First-principles data

HSE gives C on O's site next to C on O's site in HfZrO4 (space group Pc) (polar orthorhombic phase, Hf and Zr in alternate (001) planes, charge +1, spin 1/2, on the O site with 2 Hf and 2 Zr at a mean 2.19 Å and the O site with 2 Hf and 2 Zr at a mean 2.19 Å, about C1 symmetry, nucleus: Zr with 5 O at 2.04 to 2.25 Å and 2 C at 2.24 to 2.27 Å, 2.24 Å from the atom with the most spin) (remark: hardly checked against measurements for such a metal; this charge is never the stable one; the orbital term is left out, and may be large; the isotropic part lacks core polarization) an axial ⁹¹Zr hyperfine coupling b (A∥ = a + 2b) of -9.83 MHz. HSE06 on r²SCAN geometries gives an In atom (neighbours O at 2.05, 2.07, 2.18 and 2.29 Å; nearest metal Zn at 3.18 Å; 2.23 Å from the defect) with the most spin in its sphere at an O vacancy with one H 3.4 Å away (charge 0; as H on metal; the missing O was bonded to 2 In and 2 Ga; the metals nearest to the vacant site are In at 2.2 Å, In at 2.3 Å, Zn at 2.4 Å, In at 2.7 Å and Ga at 3.2 Å) in amorphous indium gallium zinc oxide with an atomic ratio of In:Ga:Zn = 2:3:1 (remark: a learned potential made the glass; this form is never the stable one in HSE06) a net s spin on the atom (in its PAW sphere) of 0.094 electrons, a net p spin on the atom (in its PAW sphere) of 0.049 electrons and a net d spin on the atom (in its PAW sphere) of 0.003 electrons. optB88-vdW//rev-vdW-DF2 gives the surface reaction NH* + O* → OH* + N* on the Al/Ru-terminated RuAl(110) surface (remark: the same calculation in rev-vdW-DF2 missed its lab check) an activation barrier from the separately adsorbed reactants of 1.46 eV. r²SCAN gives V migration by the vacancy mechanism in RhAl (space group Pm-3m) (on Rh's site, paired with a vacancy of Rh) (remark: this method missed its lab check; an upper bound) an activation energy of diffusion at a fixed vacancy concentration of 3.55 eV. r²SCAN gives the •Si≡Si3 defect near the Al2O3/Si(001) interface (0.9 Å into the Si from interface 1, the upper (001) face of Si against Al2O3, total charge +1, reaction: Si-H → bare Si + H in a nearby bond) (remark: one path at one site in one model; the products have a lower arrangement; only H's modes are counted; the same calculation in HSE06 missed its lab check) a zero-point correction to the forward barrier (with hydrogen) of -0.075 eV, a zero-point correction to the forward barrier (with deuterium) of -0.053 eV, a zero-point correction to the reverse barrier (with hydrogen) of -0.082 eV, a zero-point correction to the reverse barrier (with deuterium) of -0.058 eV, a zero-point correction to the reaction energy (with hydrogen) of 0.007 eV and a zero-point correction to the reaction energy (with deuterium) of 0.005 eV. HISS gives an O vacancy with added F near the interface of SiO2 on the (001) surface of Si (model 2) (0.8 Å into the Si from interface 1) (remark: one site in one model; shallow levels aren't counted; the passivant doesn't stay bonded at the defect) a stable charge with the Fermi level at the VBM of Si of 1 e and a stable charge with the Fermi level at the CBM of Si of -1 e. PBEsol ΔSCF on r²SCAN+rVV10 geometries gives an O atom (in C4H13N2OTi; bonded to H and Ti; donating an H bond to O) of the adsorbed product of the step O-Ti(NMe2)3* + H2O → O-Ti(NMe2)2(OH)* + HNMe2 (earlier: Ti(NMe2)4 binds at O-H and loses NMe2 as HNMe2) on amorphous InGaZnO4 surface with OH at an areal density of 6.9 nm⁻² (coverage 0.86 per nm²) (remark: not checked against measurements; one small patch, and a learned potential made the glass; the surface is metastable, as it has a lower form; the product may have lower forms) a core-level O 1s binding-energy shift (relative to O bonded to 2 H in gaseous H2O) of -4.47 eV. r²SCAN+rVV10 predicts that a surface P atom (bonded to 3 In, and to N of the adsorbate; 0.3 Å below the adsorbate-free surface's top heavy atom) beside reacted Sn(NMe2)4 (split into C6H18N3Sn (on In) and C2H6N (on P)) on clean InP(110) slab (coverage 0.68 per nm²) (remark: other products may be lower) has a shortest bond length P-In of 2.54 Å, a longest bond length P-In of 2.58 Å and a bond length P-N (to the adsorbate) of 1.73 Å. HSE gives an N dangling bond (backed by three Ga) with added H near the interface of HfO2 on GaN(0001) (1.3 Å into the GaN from interface 2, the N face, (000-1), of GaN against HfO2) (remark: one site in one model; the defect moves or rebonds away from this site; a lower structure may be missing; not checked against measurements) a binding energy (positive if bound) relative to a free H atom (Fermi level at the VBM of GaN) of 3.13 eV. binary-encounter-Bethe (BEB) theory on G0W0 levels//ωB97X-D3(BJ) gives gaseous N2H (name: diazenyl radical) (remark: not checked against measurements) a total electron-impact ionization cross section at 70 eV of 3.63 Å², a total electron-impact ionization cross section at 100 eV of 3.68 Å², a total electron-impact ionization cross section at 200 eV of 3.09 Å², a total electron-impact ionization cross section at 500 eV of 1.89 Å² and a total electron-impact ionization cross section at 1000 eV of 1.17 Å². r²SCAN predicts that an ordered alloy formed by replacing 1 out of every 16 Ge atoms with Sn in germanium (space group Fd-3m) (neutral Ge15Sn cell of symmetry R3m, in tension along [111], other stresses relaxed) has a transverse strain (perpendicular to the load and to [1-10], at 1% tensile strain) of -0.1 %, a transverse strain (perpendicular to the load and to [1-10], at 2.5% tensile strain) of -0.3 %, a transverse strain (perpendicular to the load and to [1-10], at 5% tensile strain) of -0.6 %, a transverse strain (perpendicular to the load and to [1-10], at 7.5% tensile strain) of -0.8 %, a transverse strain (perpendicular to the load and to [1-10], at 10% tensile strain) of -0.9 % and a transverse strain (perpendicular to the load and to [1-10], at 12.5% tensile strain) of -1.1 %. HISS gives oxygen interstitial (O_i) in amorphous In-Zn oxide with In:Zn = 1:3 (at a site where it rests at charge 0 as a peroxide ion, with O bonded to Zn at 1.98 Å, Zn at 2.04 Å, Zn at 2.42 Å, and O bonded to Zn at 1.98 Å, Zn at 2.04 Å) (remark: a learned potential made the glass; not checked against measurements, and a related check on crystals missed; a single hole may be bound too weakly; one site in one model; includes a lasting rearrangement of the glass) an effective correlation energy U of -1.21 eV. rev-vdW-DF2 predicts that the band of the O-H stretch of OH bonded to Hf (the higher in wavenumber of 2 such; one mode per cell) at the reacting site after the step Hf-O-H* + Ti(OMe)4 → Hf-O-Ti(OMe)3* + MeOH (earlier: HfCl4 binds at O-H and loses Cl as HCl, then H2O replaces the grafted group's Cl with OH, releasing HCl (three times)) on OH-terminated α-cristobalite SiO2(101) with 4.9 single Si-OH groups per nm² (1.6 nm² cell) (remark: the product may have lower forms) has a mean length of the stretching bonds of 0.967 Å. GGA-PBEsol gives atomic B_ads on the (0001) face of elemental ruthenium (space group P63/mmc) (unreconstructed, with the A step (close-packed, with a square microfacet), on the vicinal (01-19) surface with terraces 10.5 Å wide on average, between A and B steps in turn, one B per 8.1 Å of step, with B in the terrace's middle, in an hcp hollow, bonded to 3 Ru of the terrace) a height above the unrelaxed terrace of 1.14 Å and a shortest B-Ru distance of 2.01 Å. LDA on r²SCAN+rVV10 geometries gives a free-standing (-111) slab of monoclinic (P21/c) ZrO2 with 6 cation layers (with 2 H2O taken up on each face, doped with 1 Si for Zr per 44 Å² cell, dopants in the outermost cation layer) (remark: the same calculation in r2SCAN+rVV10 missed its lab check; includes a lasting rearrangement of the host) a segregation energy from the film's middle (negative if favorable) of -1.647 eV per Si. r²SCAN ΔSCF on r²SCAN+rVV10 geometries gives an O atom (bonded to C, and to Ga of the surface) of intact adsorbed acetylacetone (enol) on bare GaN(10-10) (coverage 1.01 per nm²) (remark: not checked against measurements; at best metastable, as a reacted form is lower) a core-level O 1s binding-energy shift (relative to O bonded to C in gaseous Hacac) of -0.46 eV, an initial-state part of the O 1s shift (relative to O bonded to C in gaseous Hacac) of 1.05 eV and a final-state (screening) part of the O 1s shift (relative to O bonded to C in gaseous Hacac) of -1.51 eV. transition-state theory with Eckart tunneling on PBE0-D3(BJ)//ωB97X-D3(BJ) predicts that the gas-phase OA reaction Rh(C2H4)(acac) + CH3OH ⟶ RhH(C2H4)(CH3O)(acac) (acac: acetylacetonate) (remark: the same calculation in ωB97M-V missed its lab check on rates; may be far slower at low pressure) has a log10 of the rate constant in cm³ molecule⁻¹ s⁻¹ (100 °C, high-pressure limit) of -15.9, a log10 of the rate constant in cm³ molecule⁻¹ s⁻¹ (200 °C, high-pressure limit) of -15.7, a log10 of the rate constant in cm³ molecule⁻¹ s⁻¹ (300 °C, high-pressure limit) of -15.5 and a log10 of the rate constant in cm³ molecule⁻¹ s⁻¹ (400 °C, high-pressure limit) of -15.3. HSE predicts that Au at an interstitial site in 4H-carborundum (4H polytype, charge 0, spin 1/2, about C1 symmetry, nucleus: C with 4 Si at 1.83 to 1.90 Å, 1.83 Å from the atom with the most spin) (remark: this charge is never the stable one) has an isotropic ¹³C hyperfine coupling a of 30.8 MHz, an axial ¹³C hyperfine coupling b (A∥ = a + 2b) of 4.23 MHz, a net spin on the atom (in its Voronoi cell) of 0.045 electrons, a net s spin on the atom (in its PAW sphere) of 0.005 electrons and a net p spin on the atom (in its PAW sphere) of 0.018 electrons. PBE0-D3(BJ)//ωB97X-D3(BJ) gives an intermediate (INT) between the reactants CrO2Cl2 + BCl3 and the addition product CrO(BCl2O)Cl3 in the gas phase (singlet, with both the old and the new bonds) (remark: not checked against measurements) an enthalpy at 298 K relative to the separated reactants of 48.3 kJ/mol. r²SCAN+rVV10//rev-vdW-DF2 gives the surface step Al(CH3)2Cl(ads) → Al(CH3)Cl(ads) + CH3(ads) on Al/Ir-terminated IrAl(110) with a preadsorbed CH2CHCH2 coverage of 2.9 nm⁻² (1.02 nm² cell) (remark: the same calculation in rev-vdW-DF2 missed its lab check on clean surfaces' barriers; no saddle, and the path may rise further) an energy of the proposed path's top above the adsorbed reactant of 0.43 eV and an energy of the proposed path's top relative to the gas-phase reactant of -1.69 eV. r²SCAN gives substitutional S on the Si sublattice with added H, near the interface of HfO2/SiO2 on Si0.75Ge0.25(001) with the in-plane lattice constant of Si (2.5 Å into the Si0.75Ge0.25 from interface 1, the upper (001) face of Si0.75Ge0.25 against SiO2) (remark: one site in one model; includes a wider rearrangement of the stack; not checked against measurements) a passivation reaction energy (negative if exothermic) exchanging atoms with H2 molecules (Fermi level at mid-gap of Si0.75Ge0.25) of -0.47 eV. RPBE gives interfacial Ru in the Rh(111)/Ta-TaN(0001) coincidence interface (Ta-terminated TaN, WC structure type) (one solute atom per 1.00 nm², matched at 16:13 surface cells, rotated by 13.9°, TaN strained by 1.5% and 1.5%) (remark: the same calculation in r2SCAN missed its lab check; an idealized interface, with no sites tried inside the TaN; the conductor would break within itself first) a Rice-Wang change in the work of separation per solute atom (negative if embrittling) (solute on the Rh fracture surface) of -0.17 eV. r²SCAN+rVV10 on r²SCAN geometries gives one impact of a neutral 25 eV H atom on rearranged amorphous Si3N4 with NH2 and NH groups (incident along the normal, aimed at a point 0.1 Å from the highest Si atom, on a line that passes 0.60 Å from H 0.7 Å above the top and 0.66 Å from N at the top, slab at 0 K, at the moment of the greatest force on the projectile) (remark: not checked against measurements; one trajectory, not a mean; a learned potential made the glass) a potential energy (relative to the slab at rest and the projectile far away) of 18.66 eV. HSE06 on r²SCAN geometries predicts that an O atom (bonded to 4 In; 3.23 Å from the defect) at interstitial H (charge -1; as H on metal; nearest metals In at 1.7 Å, Ga at 2.4 Å, Ga at 2.9 Å, In at 2.9 Å and In at 3.2 Å) in amorphous In-Ga-Zn oxide (In:Ga:Zn = 3:1:1) (remark: such values missed their lab check; a learned potential made the glass; usually not the lowest form at this charge; the sign means little, as η is near 1) has a quadrupole coupling C_Q of ¹⁷O of 1.84 MHz. r²SCAN+rVV10 predicts that the reaction O-H* + Sn(tBu)(NMe2)3 → O-Sn(tBu)(NMe2)2* + HNMe2 (first ligand exchange) on hydroxylated (111) surface of bixbyite-type In2O3, bearing 3.4 bridging OH groups per square nanometre (1.78 nm² cell) has a zero-point correction to the activation barrier (from the adsorbed state) of -0.07 eV, a zero-point correction to the transition-state energy (relative to the separated reactants) of -0.06 eV, a zero-point correction to the adsorption energy before reaction of 0.02 eV and a zero-point correction to the reaction energy (from the separated reactants to the separated products) of 0.06 eV. harmonic transition-state theory on rev-vdW-DF2 predicts that Si2H6* + Br* → SiH3SiH2* + HBr* on Si-terminated tetragonal MoSi2(112) at a precoverage of 6.5 Br/nm² (1.24 nm² cell) (remark: this method missed its lab check on clean surfaces' barriers; the surface itself rearranges; the layer rearranges into a higher form than its reference, and a lower one may exist; the layer has a lower arrangement that the search missed; the barrier may be too high, as the path starts above the reactants' lowest state) has a log10 of the backward rate constant in s⁻¹ (300 °C, per site at unit coverages) of 1.9. detailed balance with unit sticking on rev-vdW-DF2 predicts that N2H4 on the (100) surface of iridium (remark: this method missed its lab check on binding energies) has a log10 of the desorption rate constant in s⁻¹ (200 °C) of -2.6, a log10 of the desorption rate constant in s⁻¹ (300 °C) of 0.9 and a log10 of the desorption rate constant in s⁻¹ (400 °C) of 3.3. PBEsol on rescaled r²SCAN geometries gives a free-standing (111) slab, 3.01 nm thick, of titanium monoaluminide (space group P4/mmm) (indices of the four-atom cell, 13 atomic layers) (remark: this method missed its lab check on elements' work functions) a work function of 4.39 eV. ωB97M-V//ωB97X-D3(BJ) gives gaseous Zr(NHMe)(NMe2)2 (name: bis(dimethylamido)(methylamido)zirconium) (remark: not checked against measurements) an adiabatic ionization energy of 5.23 eV. DLPNO-CCSD(T)/CBS//B3LYP-D4 plus ωB97M-V/SMD solvation gives the cleavage of the Si-H bond of Si(CH3)3-H (a cluster model of hydrogen-rich SiC or SiCO) by OH⁻ in aqueous solution (3 further explicit waters, etchant at 1 mol/L, associative path) (remark: this method missed its lab check; the change with temperature is unreliable) a log10 of the Eyring rate per bond in s⁻¹ (80 °C, 1 mol/L of etchant) of -1.1. PBEsol ΔSCF on HSE06 geometries predicts that a Zn atom (bonded to 4 O at 1.97 to 2.03 Å; 1.9 Å from the defect's centre; 4.1 Å into the amorphous InGaZnO4 from the interface) at an O vacancy (charge +2; 3.9 Å into the amorphous InGaZnO4 from the interface) in a stack of a-Al2O3 on a-InGaZnO4 (remark: atoms' shifts narrowly missed their lab check; one small model of the interface; includes a wider rearrangement of the stack; an unsure alignment) has a core-level Zn 2p binding-energy shift (relative to the same atom without the defect) of 0.12 eV, an initial-state part of the Zn 2p shift (relative to the same atom without the defect) of 0.14 eV and a final-state (screening) part of the Zn 2p shift (relative to the same atom without the defect) of -0.02 eV. r²SCAN+rVV10 gives layered hexagonal (held flat) AlN with Zn on 16.7% of the cation sites and Zr on 16.7% of the cation sites (clamped to the wurtzite phase's (0001) plane at +3% biaxial strain, one quasi-random Al32Zn8Zr8N48 cell) (remark: not checked against measurements) a lattice constant a of 3.317 Å and a lattice constant c of 4.471 Å.